r2SCAN+rVV10 gives (benzene)(1,3-cyclohexadiene)ruthenium adsorbed on W(110), with half a layer of O in threefold hollows (2×1) (molecular adsorption, coverage 0.88 nm⁻²) (remark: partly dissociated, with a bond stretched by over 18%; at best metastable, as a reacted form is lower in r2SCAN+rVV10) a largest change in C-H bond length on adsorption of 0.019 Å.